DFT results

bare TiN(100) surface, surface Ti atom (bonded to 5 N, and to N of the adsorbate; 0.1 Å above the adsorbate-free surface's top heavy atom) beside intact adsorbed pyridine, surface concentration Γ = 0.86 nm⁻² / RPBE ΔSCF on r2SCAN+rVV10 geometries (remark: its lab check passed, but had no case like this) / XPS chemical shift of Ti 2p3/2 from the substrate component 0.32 eV
hydroxylated anatase TiO2(001), with 4.7 terminal OH per nm², Ti atom (in C4H13N2OTi; bonded to 2 N and O, and to 2 O of the surface) of the adsorbed product of the step O-Ti(NMe2)3* + H2O → O-Ti(NMe2)2(OH)* + HNMe2 (earlier: Ti(NMe2)4 binds at O-H and loses NMe2 as HNMe2), coverage 0.78 per nm² / HSE06 ΔSCF on r2SCAN+rVV10 geometries (remark: its lab check passed, but had no case like this; the real surface's full reconstruction is left out; the product may have lower forms; less sure for a transition metal in a compound) / XPS chemical shift of Ti 2p3/2 from the substrate component -2.09 eV
TiSi2(001) (Strukturbericht C54, clean surface), surface Ti atom (bonded to 8 Si, and to S of the adsorbate; level with the adsorbate-free surface's top heavy atom) beside intact adsorbed MeSH, surface concentration Γ = 0.64 nm⁻² / PBEsol ΔSCF on r2SCAN+rVV10 geometries (remark: its lab check passed, but had no case like this; the thin slab distorts; the surface is metastable, as it has a lower form) / XPS chemical shift of Ti 2p3/2 from the substrate component 0.47 eV